Computed values

According to r2SCAN meta-GGA, orthorhombic InSbSe (space group Pnma, orthorhombic) has a formation enthalpy of -0.47 eV per atom.
At the r²SCAN+rVV10 level, tetragonal HgCdTe2 (space group I-42d, tetragonal) shows a formation enthalpy of -0.33 eV per atom.
According to r2SCAN meta-GGA, tetragonal CaLa2Sb2 (space group P4/mbm, tetragonal) has a formation enthalpy of -1.27 eV per atom.
According to r2SCAN meta-GGA, Sc2BiSe (space group R-3m) has a formation enthalpy of -1.29 eV per atom.
According to r2SCAN meta-GGA, orthorhombic Hf2Ir (space group Pnma, orthorhombic) (without spin polarization) has a formation enthalpy of -0.81 eV per atom.
At the r2SCAN meta-GGA level, cubic Hf3ZrN4 (space group Pm-3m, cubic) shows a formation enthalpy of -1.92 eV per atom.
At the r2SCAN meta-GGA level, orthorhombic ScTaC (space group Pmmn, orthorhombic) shows a formation enthalpy of -0.64 eV per atom.
At the r2SCAN meta-GGA level, orthorhombic BaLaCuTe3 (space group Pnma, orthorhombic) shows a formation enthalpy of -1.54 eV per atom.
According to r²SCAN+rVV10, trigonal SnB2O3F2 (space group P31m, trigonal) has a formation enthalpy of -2.57 eV per atom.
According to r²SCANh, orthorhombic MgZn2O3 (space group Imm2, orthorhombic) has a formation enthalpy of -2.06 eV per atom.
At the HSE06 hybrid DFT level, monoclinic Lu2Te4O11 (space group C2/c, monoclinic) shows a formation enthalpy of -1.82 eV per atom.
According to r2SCAN meta-GGA, rhombohedral Zr5C3N2 (space group R-3m, rhombohedral) has a formation enthalpy of -1.43 eV per atom.
At the HSE06 hybrid DFT level, orthorhombic Zr3O3N2 (space group Cmcm, orthorhombic) shows a formation enthalpy of -2.79 eV per atom.
At the r2SCAN meta-GGA level, monoclinic Sr2Bi2O2S3 (space group C2/m, monoclinic) shows a formation enthalpy of -1.72 eV per atom.
According to r²SCAN+rVV10, As2Se2S (space group Pnma) has a formation enthalpy of -0.10 eV per atom.
At the r2SCAN meta-GGA level, tetragonal SrSc4Pt5 (space group P4/mmm, tetragonal) shows a formation enthalpy of -1.22 eV per atom.
At the r²SCAN+rVV10 level, orthorhombic LiBaGe2 (space group Pnma, orthorhombic) shows a formation enthalpy of -0.63 eV per atom.
According to PBE0, Ag2CuCoO4 (space group P2/m) has a formation enthalpy of -0.60 eV per atom.
At the r²SCAN+rVV10 level, orthorhombic ZnZr6N4 (space group Cmcm, orthorhombic) shows a formation enthalpy of -1.57 eV per atom.
At the HSE06 hybrid DFT level, weberite-type La3TaO7 shows a formation enthalpy of -3.48 eV per atom.
According to r²SCAN+rVV10, CdI2-type tin diselenide has a formation enthalpy of -0.44 eV per atom. In the lab, it shows a formation enthalpy of -124.7 kJ/mol, or -0.4308 eV/atom (298 K).
At the r2SCAN meta-GGA level, LaGe2 (space group Cmmm) shows a formation enthalpy of -0.66 eV per atom.
At the r²SCAN+U level, monoclinic Ti2VO4 (space group C2/c, monoclinic) shows a formation enthalpy of -2.83 eV per atom.
At the r2SCAN meta-GGA level, Ag2CrO4 (space group Pnma) shows a formation enthalpy of -1.17 eV per atom. Experimentally, it has a formation enthalpy of -712 kJ/mol (298 K).